Simulation summary

the hexagonal Pt$_{2}$Sn$_{3}$ (0001) surface (P6$_{3}$/mmc, #194) (19.5 Å film) was studied in PET-OMat-S (machine-learned potential), where its surface energy equals 0.68 J/m2. the tetragonal VNbO$_{4}$ (110) surface (I4$_{1}$md, #109) (9.4 Å film) was studied in r2SCAN+rVV10 (remark: doubtful: it includes the strain energy of another functional's geometry), where its surface energy equals 1.36 J/m2. the rhombohedral ordered Ga$_{0.75}$Al$_{0.25}$As (11$\bar{2}$0) surface (R3m, #160) (4.0 Å film) was studied in DFT-LDA (remark: doubtful: it includes the strain energy of another functional's geometry), where its surface energy equals 0.69 J/m2. the orthorhombic Sc$_{2}$AlN$_{3}$ (100) surface (Cmc2$_{1}$, #36) (16.0 Å film) was studied in PET-OMat-S (machine-learned potential), where its surface energy equals 1.38 J/m2. Within SevenNet-0 (machine-learned potential), the trigonal Li$_{5}$Al$_{4}$ (11$\bar{2}$0) surface (P$\bar{3}$m1, #164) (8.9 Å film) is found to have a surface energy of 0.72 J/m2. Within DFT-LDA, the beta-Si$_{3}$N$_{4}$ (0001) surface (5.8 Å film) (remark: doubtful: it includes the strain energy of another functional's geometry) is found to have a surface energy of 2.99 J/m2. As measured, Si3N4 (phase not stated) has a mean surface energy of 1.8 J/m² (powder, clean, not oxidised). Within r2SCAN+rVV10, the (010) surface of Hf2TiN3 (Immm) (8.9 Å film) (remark: doubtful: it includes the strain energy of another functional's geometry) is found to have a surface energy of 2.00 J/m2. Within GGA-PBEsol, the fcc Ru (110) surface (9.4 Å film) (remark: doubtful: it includes the strain energy of another functional's geometry) is found to have a surface energy of 3.26 J/m2. Within vdW-DF-C09, the hexagonal Ba$_{3}$GaN$_{3}$ (0001) surface (P6$_{3}$/m, #176) (5.7 Å film) (remark: doubtful: it includes the strain energy of another functional's geometry) is found to have a surface energy of 0.62 J/m2. Within GGA-PBEsol, the (001) surface of MoAlB MAB phase (Cmcm) (4.6 Å film) is found to have a surface energy of 3.01 J/m2. The (010) surface of PbGeO4 (Cmmm) (13.7 Å film) was studied in revPBE+D3(BJ) (remark: doubtful: it includes the strain energy of another functional's geometry), where its surface energy equals 0.99 J/m2. Within SevenNet-l3i5 (machine-learned potential), the Zn4SSeTe2 (11-20) surface (P3m1) (4.1 Å thick film) is found to have a surface energy of 0.14 J/m2.